| compound | system | functional | remark | bond length O-Si [Å] | bond length O-Hf (to the adsorbate) [Å] |
|---|---|---|---|---|---|
| (101) surface of α-cristobalite SiO$_{2}$ with a single-silanol density of 4.9 nm⁻² | surface O atom (bonded to Si, and to Hf of the adsorbate; 0.4 Å below the adsorbate-free surface's top heavy atom) beside the adsorbed product of the step Hf-O-H* + SiCl4 → Hf-O-SiCl3* + HCl (earlier: HfCl4 binds at O-H and loses Cl as HCl, then H2O replaces the grafted group's Cl with OH, releasing HCl (three times)), coverage 0.61 per nm² | r²SCAN+rVV10 | the product may have lower forms | 1.61 | 1.93 |